According to HSE06, Sc2Ag2Cu2InGa in P-4m2 (1 + 1 superlattice) has an elastic Debye temperature of 278.4 K.

At the PBEsol level, ordered Mo1.5W1.5Si in R-3 (2/2 SL) shows an energy of formation of -0.24 eV/atom.